## a-Al2O3 with an OH site density of 7.2 sites/nm², reaction Mo(cht)(CO)3 → Mo(cht)(CO)2* + CO (Mo(cht)(CO)3 = tricarbonyl(cycloheptatriene)molybdenum) at a full inhibitor layer of (dimethylamino)trimethylsilane (bound by SiMe3(NMe2) + H* → SiC3H9* + C2H7N; 2.7 per nm²), 1.11 nm² surface unit cell
r2SCAN+rVV10 results
remark: not checked against measurements; a spectator ligand has slipped on or left its metal; one patch of a glass that a learned potential made; the slab has a lower form
transition-state level, with the zero of energy at the separated reactants: 1.54 eV
reaction barrier from the adsorbed state: 2.37 eV
transition-state energy difference between the inhibited and uninhibited surfaces (inhibited − uninhibited, each at its best site): 1.35 eV
reaction energy from the separated reactants to the adsorbed products: 1.21 eV
energy of the separated products relative to the separated reactants: 1.22 eV